First-principles data

Q: What does MS1 give for NiNbAl$_2$ [P4/mmm]?
A: The D(E) averaged from about 0.2 eV below to about 0.2 eV above E$_F$ is 0.554 states/eV per atom and the mean carrier speed at the Fermi energy is 4.090 10⁵ m/s.

Task: estimate the r2SCAN result for WMo [Cmmm].
Answer: D(E) averaged from about 0.2 eV below to about 0.2 eV above E$_F$ 0.484 states/eV per atom, mean carrier speed at the Fermi energy 8.126 10⁵ m/s, unscreened plasma energy averaged over polarisation directions 7.933 eV and bulk resistivity × MFP, directional mean 7.437 10⁻¹⁶ Ω m²

Task: estimate the r2SCAN result for Ta$_2$TiN$_3$ [Cm].
Answer: D(E) averaged from about 0.2 eV below to about 0.2 eV above E$_F$ 0.544 states/eV per atom, unscreened plasma energy averaged over polarisation directions 3.518 eV and bulk resistivity × MFP, directional mean 12.86 10⁻¹⁶ Ω m²

Q: What does r2SCAN give for RuPtCoNi5 [P4/mmm]?
A: The D(E) averaged from about 0.2 eV below to about 0.2 eV above E$_F$ is 1.037 states/eV per atom, the spin polarization around the Fermi energy is -57.66 % and the largest single-site spin moment (m$_{max}$) is 2.114 Bohr magnetons.

Q: What does LDA give for MgZrRuRh [F$\bar{4}$3m]?
A: The D(E) averaged from about 0.2 eV below to about 0.2 eV above E$_F$ is 0.577 states/eV per atom and the mean carrier speed at the Fermi energy is 5.120 10⁵ m/s.

Q: What does SCAN give for CaY3 [P-6m2]?
A: The D(E) averaged from about 0.2 eV below to about 0.2 eV above E$_F$ is 1.726 states/eV per atom and the mean carrier speed at the Fermi energy is 1.353 10⁵ m/s.

Task: estimate the HISS result for FrAgF5 [C2/m] (+2% biaxial strain in the (010) plane).
Answer: D(E) averaged from about 0.2 eV below to about 0.2 eV above E$_F$ 0.057 states/eV per atom

Q: What does PBEsol give for V$_3$Mo$_3$Sn$_2$ [R32]?
A: The D(E) averaged from about 0.2 eV below to about 0.2 eV above E$_F$ is 0.470 states/eV per atom, the G$_{Hill}$ is 98.74 GPa, the Hill Young's modulus E$_H$ is 255.9 GPa, the elastic stiffness coefficient c$_{11}$ is 335.1 GPa, the elastic stiffness coefficient c$_{12}$ is 142.1 GPa and the elastic stiffness coefficient c$_{13}$ is 151.2 GPa.

Task: estimate the PBEsol result for CaAuAg$_3$ [I4mm].
Answer: D(E) averaged from about 0.2 eV below to about 0.2 eV above E$_F$ 0.387 states/eV per atom

Q: What does SCAN+rVV10 give for TiGaSi [Cmcm] (pressure: 12 GPa)?
A: The D(E) averaged from about 0.2 eV below to about 0.2 eV above E$_F$ is 0.430 states/eV per atom.

Task: estimate the BLYP result for Fe$_4$GaAlSn$_2$ [Pmmm].
Answer: D(E) averaged from about 0.2 eV below to about 0.2 eV above E$_F$ 0.954 states/eV per atom and largest single-site spin moment (m$_{max}$) 0.021 Bohr magnetons

Task: estimate the LDA result for Al3N2P [P3m1].
Answer: D(E) averaged from about 0.2 eV below to about 0.2 eV above E$_F$ 0.133 states/eV per atom

Q: What does HSE06 give for MgY$_3$N [Pm$\bar{3}$m] (+1.5% (001) biaxial strain) (remark: doubtful: the average over energy may be far from the value at the Fermi level itself, and can even change the other way)?
A: The D(E) averaged from about 0.2 eV below to about 0.2 eV above E$_F$ is 0.627 states/eV per atom.

Task: estimate the TM result for Sr2ScAlO6 [Fm-3m] (in the unit cell of Sr2TiAlO6).
Answer: D(E) averaged from about 0.2 eV below to about 0.2 eV above E$_F$ 0.748 states/eV per atom

Task: estimate the r2SCAN+rVV10 result for TaNi$_2$Si$_2$ [I4/mmm].
Answer: D(E) averaged from about 0.2 eV below to about 0.2 eV above E$_F$ 0.441 states/eV per atom

Task: estimate the PBEsol result for Ta$_2$Nb$_4$C$_3$ [P$\bar{3}$m1].
Answer: D(E) averaged from about 0.2 eV below to about 0.2 eV above E$_F$ 0.324 states/eV per atom, G$_{Hill}$ 101.3 GPa, Hill Young's modulus E$_H$ 267.2 GPa, elastic stiffness coefficient c$_{11}$ 448.9 GPa, elastic stiffness coefficient c$_{12}$ 155.3 GPa and elastic stiffness coefficient c$_{13}$ 133.8 GPa

Q: What does MS2 give for La$_2$Zn$_2$GeSn [P$\bar{6}$m2]?
A: The D(E) averaged from about 0.2 eV below to about 0.2 eV above E$_F$ is 0.704 states/eV per atom.

Q: What does LDA give for PbC$_2$Si$_5$ [Cm]?
A: The D(E) averaged from about 0.2 eV below to about 0.2 eV above E$_F$ is 0.279 states/eV per atom.

Task: estimate the optB88-vdW result for YScTi [I4mm].
Answer: D(E) averaged from about 0.2 eV below to about 0.2 eV above E$_F$ 1.670 states/eV per atom and mean carrier speed at the Fermi energy 2.250 10⁵ m/s

Q: What does optB88-vdW give for Ti3Ru2CoAl3 [P-62m]?
A: The D(E) averaged from about 0.2 eV below to about 0.2 eV above E$_F$ is 0.759 states/eV per atom.

Q: What does HSE06 give for In$_2$Ga$_2$Sb$_3$As [P3m1]?
A: The D(E) averaged from about 0.2 eV below to about 0.2 eV above E$_F$ is 0.037 states/eV per atom.

Q: What does HSE06 give for MnPd$_5$ [P$\bar{6}$2m] (applied [1$\bar{1}$00]–[11$\bar{2}$0] shear of +2.25%) (remark: not the ground state)?
A: The D(E) averaged from about 0.2 eV below to about 0.2 eV above E$_F$ is 0.521 states/eV per atom, the spin polarization around the Fermi energy is -59.28 %, the largest single-site spin moment (m$_{max}$) is 4.496 Bohr magnetons, the strain energy per atom is 1.186 meV/atom and the tangential stress is 1.110 GPa.

Task: estimate the PBEsol result for ScCuSn [P6$_3$mc].
Answer: D(E) averaged from about 0.2 eV below to about 0.2 eV above E$_F$ 0.204 states/eV per atom, unscreened plasma energy averaged over polarisation directions 2.167 eV, in-plane Drude plasma frequency 2.433 eV, c-axis unscreened plasma energy 1.497 eV, bulk resistivity × MFP, directional mean 49.95 10⁻¹⁶ Ω m² and in-plane ρλ product 40.83 10⁻¹⁶ Ω m²

Q: What does HISS+SOC give for C16 Zr$_2$Ni [I4/mcm]?
A: The D(E) averaged from about 0.2 eV below to about 0.2 eV above E$_F$ is 0.533 states/eV per atom.